Calculated properties

[r2SCAN meta-GGA] AlVO4 (aluminum orthovanadate) in F-43m, No. 216 (remark: doubtful): reciprocal of the direction-averaged inverse hole effective mass = 1.806 mₑ
[TM] SrLaPS in R3m, No. 160: reciprocal of the direction-averaged inverse hole effective mass = 0.679 mₑ
[SCAN] Ba4SSe3 in P4/mmm, No. 123: reciprocal of the direction-averaged inverse hole effective mass = 0.565 mₑ
[DFT (PBEsol)] Ti3Pt3Ge2Si in P3m1, No. 156: reciprocal of the direction-averaged inverse hole effective mass = 0.683 mₑ, Hill shear modulus = 67.22 GPa, Young's modulus (Voigt–Reuss–Hill average) = 178.3 GPa, elastic stiffness coefficient c11 = 274.6 GPa, elastic stiffness coefficient c12 = 126.9 GPa
[HSE06 hybrid DFT] Al3BN2P2 in P-4m2, No. 115 (remark: doubtful): reciprocal of the direction-averaged inverse hole effective mass = 0.427 mₑ
[GLLB-SC] Ga5As4P in Imm2, No. 44: reciprocal of the direction-averaged inverse hole effective mass = 0.138 mₑ
[r2SCAN meta-GGA] Al3BAs2P2 in Fmm2, No. 42: reciprocal of the direction-averaged inverse hole effective mass = 0.297 mₑ, highest Γ-point phonon frequency of the simulation cell = 607.2 cm⁻¹, mixing energy relative to B2AsP and Al2AsP in the P-4m2 structure = 112.8 meV per atom
[DFT (PBEsol)] AgAsSnS4 in Imma, No. 74 (remark: doubtful: the gap is so narrow that the bands may be inverted): reciprocal of the direction-averaged inverse hole effective mass = 0.949 mₑ
[r2SCAN meta-GGA] Rb2TeBr4I2 in C2/m, No. 12: reciprocal of the direction-averaged inverse hole effective mass = 1.162 mₑ
[sX-LDA] Ba2SnPbO6 in Fm-3m, No. 225 (remark: doubtful): reciprocal of the direction-averaged inverse hole effective mass = 0.562 mₑ
[r2SCAN meta-GGA] InAsO3 in R3m: reciprocal of the direction-averaged inverse hole effective mass = 2.192 mₑ
[DFT (PBEsol)] Rb2TaNbS6 in Imm2, No. 44: reciprocal of the direction-averaged inverse hole effective mass = 0.932 mₑ, Hill shear modulus = 10.97 GPa, Young's modulus (Voigt–Reuss–Hill average) = 29.24 GPa, Poisson's ratio from the Hill-averaged bulk and shear moduli = 0.332, polycrystalline longitudinal sound velocity = 3.276 km s⁻¹, polycrystalline transverse sound velocity = 1.642 km s⁻¹
[LAK] K2SCl4 in I4/mmm, No. 139 (remark: doubtful): reciprocal of the direction-averaged inverse hole effective mass = 5.571 mₑ
[r2SCAN+D3(BJ)] C2INO in P-1, No. 2 (remark: doubtful): reciprocal of the direction-averaged inverse hole effective mass = 2.081 mₑ
[GAM] RbPN2 in Fd-3m, No. 227 (remark: doubtful): reciprocal of the direction-averaged inverse hole effective mass = 0.744 mₑ
[TASK] Ga3AlP2Sb2 in Amm2, No. 38: reciprocal of the direction-averaged inverse hole effective mass = 0.187 mₑ